{"compound": "Ce6Si4S17", "space_group": "P-1", "method": "r2SCAN", "magnetization M [μ_B/atom]": 0.07}
{"compound": "Sc3Co2Zn9", "space_group": "Immm", "method": "r2SCAN", "magnetization M [μ_B/atom]": 0.00}
{"compound": "K2PtPu3O12", "space_group": "P1", "method": "r2SCAN", "magnetization M [μ_B/atom]": 0.11}
{"compound": "Zr2AgAl3", "space_group": "R-3m", "method": "r2SCAN", "magnetization M [μ_B/atom]": 0.25}
{"compound": "KBiCrCl6", "space_group": "C2/c", "method": "r2SCAN+U+rVV10", "magnetization M [μ_B/atom]": 0.44}
{"compound": "Ti4TaZn3", "space_group": "P4/mmm", "method": "r2SCAN", "magnetization M [μ_B/atom]": 0.00}
{"compound": "orthorhombic MnP", "space_group": "Pnma", "lab value": "saturation moment per atom = 0.6 μB (B31, 2S per Mn from saturation magnetization)", "method": "r2SCAN", "magnetization M [μ_B/atom]": 0.00}
{"compound": "Cs2AgGdCl6", "space_group": "Fm-3m", "method": "r2SCAN+rVV10", "magnetization M [μ_B/atom]": 0.70}
{"compound": "TaNb2WSe8", "space_group": "Imm2", "method": "r2SCAN+rVV10", "magnetization M [μ_B/atom]": 0.00}
{"compound": "LaYNi3", "space_group": "Cmcm", "method": "r2SCAN", "magnetization M [μ_B/atom]": 0.00}
{"compound": "Sr2Ca3Bi2Cu4O12", "space_group": "I4/mmm", "method": "r2SCAN", "magnetization M [μ_B/atom]": 0.00}
{"compound": "WCr5Ir6", "space_group": "P2/m", "method": "r2SCAN", "magnetization M [μ_B/atom]": 0.00}
{"compound": "Fe2Rh3Si", "space_group": "Cmmm", "method": "r2SCAN", "magnetization M [μ_B/atom]": 1.36}
{"compound": "C8H10CoN4O6S2", "space_group": "P-1", "method": "r2SCAN+rVV10", "magnetization M [μ_B/atom]": 0.10}
{"compound": "MnTa2Se5", "space_group": "Cmcm", "method": "r2SCAN+rVV10", "magnetization M [μ_B/atom]": 0.39}
{"compound": "PuSbCl6", "space_group": "R-3", "method": "r2SCAN+rVV10", "magnetization M [μ_B/atom]": 0.62}